Simulation summary

formula; space group; system; theory; remark; maximum zone-center phonon frequency (no LO-TO splitting) [cm^-1]
ScTe; P63/mmc; +1.6% biaxial strain in the (0001) plane; PBEsol; without LO-TO splitting; 227
hexagonal SrIr3B2; P6/mmm; -; PBEsol; without LO-TO splitting; 648
rhombohedral Zr2Cr3Ir; R-3m; -; SevenNet-l3i5 (machine-learned potential); without LO-TO splitting; 321
trigonal Sc5FePo6; P-31m; -; PBEsol; "not the ground state; without LO-TO splitting"; 219